DFT results

- Cs₂ThI₆ (P3̄m1, trigonal), (0001) facet, film 20.5 angstroms in thickness: HISS electron affinity χ 2.5 eV
- Ti2NbAl9 (I4/mmm), V substituting for Ti, 1 in 8: TM electronic density of states near the Fermi level (within about 0.4 eV) 0.347 states/eV per atom
- tetragonal zircon BiVO4 (I41/amd): DD-r2SCANH+SOC computed largest spacing between adjacent energy levels near the Fermi level 3.972 eV, computed E_LUMO − E_HOMO 3.972 eV
- Pt₆Ni₅Si (Cmmm, orthorhombic), (010) facet, film 5.8 angstroms in thickness: r2SCAN electron work function 5.2 eV